Ca2Sb2O7 (Imma) by r²SCAN → energy offset between the first and second valence bands 0.02 eV
In4S3 (No. 58) by r2SCAN+rVV10 → energy offset between the first and second valence bands 0.25 eV
F5ScSn (No. 15) by r²SCAN → energy offset between the first and second valence bands 0.52 eV
Cl6RbSnY (No. 149) by r2SCAN+rVV10 → energy offset between the first and second valence bands 1.46 eV
Bi4Po3S3 (No. 160) by r2SCAN+rVV10 → energy offset between the first and second valence bands 0.15 eV
AcCl2NaO (No. 129) by r²SCAN → energy offset between the first and second valence bands 0.00 eV
Bi2O9PbTa2 (No. 63) by r²SCAN → energy offset between the first and second valence bands 0.00 eV
C11H9ClN2O4 (No. 2) by r2SCAN+rVV10 → energy offset between the first and second valence bands 0.20 eV
BaO4Sn3 (No. 190) by r²SCAN → energy offset between the first and second valence bands 0.00 eV
BiCaLi (No. 189) by r2SCAN+rVV10 → energy offset between the first and second valence bands 0.00 eV
CuScSrTe3 (No. 63) by r2SCAN+rVV10 → energy offset between the first and second valence bands 0.02 eV
orthorhombic Bi2O5Si (No. 36) by r²SCAN → energy offset between the first and second valence bands 0.44 eV
C2H6Br3InSe (No. 62) by r2SCAN+rVV10 → energy offset between the first and second valence bands 0.00 eV
Zr2CoRhBi2 (Pm) by r²SCAN → energy offset between the first and second valence bands 0.00 eV
BrGa3Na4O12Si3 sodalite by r²SCAN → energy offset between the first and second valence bands 0.00 eV
C15H14O2 (No. 2) by r2SCAN+rVV10 → energy offset between the first and second valence bands 0.23 eV